We ran r²SCAN on K2Cu2NpS4 (space group C2/m, monoclinic) and found that its VB effective density of states at 300 K is 6.6e+19 cm⁻³, its separation of the two highest valence bands in the VBM spin channel is 0.36 eV and its magnitude of the VBM offset between spin channels is 0.13 eV.

When CaV2(P2O7)2 (space group P-1) is calculated with r2SCAN+U, the VB effective density of states at 300 K is 4e+20 cm⁻³, the separation of the two highest valence bands in the VBM spin channel is 0.06 eV and the magnitude of the VBM offset between spin channels is 1.96 eV.

We ran r2SCAN+rVV10 on C8H8DyNO9 (space group P-1, triclinic) and found that its VB effective density of states at 300 K is 9.6e+20 cm⁻³ and its energy separation between the two highest valence bands is 0.08 eV.

We ran r2SCAN+U on CsAlVF6 (space group Imma) and found that its VB effective density of states at 300 K is 5.1e+20 cm⁻³ and its separation of the two highest valence bands in the VBM spin channel is 0.16 eV.

We ran r2SCAN+U on LiGaCrO4 (space group C2/c, monoclinic) and found that its VB effective density of states at 300 K is 4.8e+20 cm⁻³, its separation of the two highest valence bands in the VBM spin channel is 0.00 eV and its magnitude of the VBM offset between spin channels is 0.74 eV.

We ran r2SCAN+U on Li2CrP2O7 (space group P21, monoclinic) and found that its VB effective density of states at 300 K is 4.7e+20 cm⁻³, its separation of the two highest valence bands in the VBM spin channel is 0.00 eV and its magnitude of the VBM offset between spin channels is 2.62 eV.

When CsCeCrO4 (space group Imma) is calculated with r2SCAN+U, the VB effective density of states at 300 K is 1.6e+20 cm⁻³, the separation of the two highest valence bands in the VBM spin channel is 0.03 eV and the magnitude of the VBM offset between spin channels is 1.01 eV.

We ran r2SCAN+U on SrBe2MnF8 (space group C2/m, monoclinic) and found that its VB effective density of states at 300 K is 1.7e+21 cm⁻³, its separation of the two highest valence bands in the VBM spin channel is 0.39 eV and its magnitude of the VBM offset between spin channels is 2.59 eV.

When SrPuV2O8 (space group I-4m2, tetragonal) is calculated with r²SCAN, the VB effective density of states at 300 K is 7.3e+20 cm⁻³, the separation of the two highest valence bands in the VBM spin channel is 0.02 eV and the magnitude of the VBM offset between spin channels is 0.49 eV.

We ran r2SCAN+U on PbFeCr2F8 (space group P-1, triclinic) and found that its VB effective density of states at 300 K is 1.6e+21 cm⁻³, its separation of the two highest valence bands in the VBM spin channel is 0.03 eV and its magnitude of the VBM offset between spin channels is 2.32 eV.

When LiYPaS4 (space group Imma) is calculated with r2SCAN+rVV10, the VB effective density of states at 300 K is 4.9e+20 cm⁻³, the separation of the two highest valence bands in the VBM spin channel is 0.05 eV and the magnitude of the VBM offset between spin channels is 2.31 eV.

When Y4NiMn3O12 (space group P-1, triclinic) is calculated with r2SCAN+U, the VB effective density of states at 300 K is 4.8e+19 cm⁻³, the separation of the two highest valence bands in the VBM spin channel is 0.09 eV and the magnitude of the VBM offset between spin channels is 1.78 eV.

When CsRbNpS3 (space group C2/c, monoclinic) is calculated with r2SCAN+rVV10, the VB effective density of states at 300 K is 3.1e+20 cm⁻³, the separation of the two highest valence bands in the VBM spin channel is 0.00 eV and the magnitude of the VBM offset between spin channels is 0.72 eV.

We ran r2SCAN+U on Cs3Rb3ZnCoO5 (space group Cm) and found that its VB effective density of states at 300 K is 6.2e+20 cm⁻³, its separation of the two highest valence bands in the VBM spin channel is 0.36 eV and its magnitude of the VBM offset between spin channels is 0.21 eV.

When C10H10MnN8O6 (space group P-1, triclinic) is calculated with r2SCAN+rVV10, the VB effective density of states at 300 K is 9.4e+20 cm⁻³, the separation of the two highest valence bands in the VBM spin channel is 0.13 eV and the magnitude of the VBM offset between spin channels is 1.24 eV.

We ran r2SCAN+rVV10 on C5H4CuN2O4 (space group P21/c, monoclinic) and found that its VB effective density of states at 300 K is 1.9e+20 cm⁻³ and its separation of the two highest valence bands in the VBM spin channel is 0.18 eV.

We ran r²SCAN on La2Np2O7 (space group Fd-3m, cubic) and found that its VB effective density of states at 300 K is 1.3e+21 cm⁻³, its separation of the two highest valence bands in the VBM spin channel is 0.00 eV and its magnitude of the VBM offset between spin channels is 2.71 eV.

We ran r2SCAN+U on Mn2FeSnO6 (space group P1, triclinic) and found that its VB effective density of states at 300 K is 1.1e+20 cm⁻³, its separation of the two highest valence bands in the VBM spin channel is 0.43 eV and its magnitude of the VBM offset between spin channels is 1.46 eV.

We ran r2SCAN+U+rVV10 on Mo3SCl7 (space group P3m1, trigonal) and found that its VB effective density of states at 300 K is 3.3e+19 cm⁻³, its separation of the two highest valence bands in the VBM spin channel is 0.25 eV and its magnitude of the VBM offset between spin channels is 0.39 eV.

When EuGeN2 (space group I-42d, tetragonal) is calculated with r²SCAN, the VB effective density of states at 300 K is 9.6e+20 cm⁻³, the separation of the two highest valence bands in the VBM spin channel is 0.00 eV and the magnitude of the VBM offset between spin channels is 2.58 eV.

We ran r²SCAN on SrCuZn2F8 (space group Cmmm, orthorhombic) and found that its VB effective density of states at 300 K is 4.8e+20 cm⁻³, its separation of the two highest valence bands in the VBM spin channel is 1.08 eV and its magnitude of the VBM offset between spin channels is 0.70 eV.

We ran r²SCAN on LiGdCr2O8 (space group I-4m2, tetragonal) and found that its VB effective density of states at 300 K is 3.2e+20 cm⁻³, its separation of the two highest valence bands in the VBM spin channel is 0.04 eV and its magnitude of the VBM offset between spin channels is 0.01 eV.

We ran r2SCAN+U on Bi3MnO6 (space group Cmc21, orthorhombic) and found that its VB effective density of states at 300 K is 5.8e+19 cm⁻³, its separation of the two highest valence bands in the VBM spin channel is 0.03 eV and its magnitude of the VBM offset between spin channels is 0.55 eV.

When Bi5MnFe4O15 (space group P1, triclinic) is calculated with r2SCAN+U, the VB effective density of states at 300 K is 4.4e+20 cm⁻³, the separation of the two highest valence bands in the VBM spin channel is 0.44 eV and the magnitude of the VBM offset between spin channels is 0.01 eV.

We ran r2SCAN+rVV10 on Eu2TeBr2 (space group R-3m, rhombohedral) and found that its VB effective density of states at 300 K is 3.8e+20 cm⁻³, its separation of the two highest valence bands in the VBM spin channel is 0.00 eV and its magnitude of the VBM offset between spin channels is 2.25 eV.

When Na3Co2SbO6 (space group C2/m) is calculated with r2SCAN+U, the VB effective density of states at 300 K is 1.4e+21 cm⁻³, the separation of the two highest valence bands in the VBM spin channel is 0.27 eV and the magnitude of the VBM offset between spin channels is 0.11 eV.

When CaWF6 (space group R-3, rhombohedral) is calculated with r2SCAN+U, the VB effective density of states at 300 K is 1.5e+21 cm⁻³ and the separation of the two highest valence bands in the VBM spin channel is 0.00 eV.

We ran r2SCAN+U on Mn2(PO4)(P2O7) (space group P-1, triclinic) and found that its VB effective density of states at 300 K is 4.3e+20 cm⁻³, its separation of the two highest valence bands in the VBM spin channel is 0.01 eV and its magnitude of the VBM offset between spin channels is 0.66 eV.

When ZrVO4 (space group I41md, tetragonal) is calculated with r2SCAN+U, the VB effective density of states at 300 K is 1.4e+20 cm⁻³, the separation of the two highest valence bands in the VBM spin channel is 0.00 eV and the magnitude of the VBM offset between spin channels is 1.14 eV.

When PmPuBr5 (space group P21/m, monoclinic) is calculated with r2SCAN+rVV10, the VB effective density of states at 300 K is 3e+20 cm⁻³ and the separation of the two highest valence bands in the VBM spin channel is 0.00 eV.

We ran r2SCAN+U on Mn5Cr4O12 (space group P-1, triclinic) and found that its VB effective density of states at 300 K is 1.1e+20 cm⁻³, its separation of the two highest valence bands in the VBM spin channel is 0.12 eV and its magnitude of the VBM offset between spin channels is 0.59 eV.

When CaCo(SeO4)2 (space group R-3, rhombohedral) is calculated with r2SCAN+U, the VB effective density of states at 300 K is 6.6e+20 cm⁻³, the separation of the two highest valence bands in the VBM spin channel is 0.11 eV and the magnitude of the VBM offset between spin channels is 0.29 eV.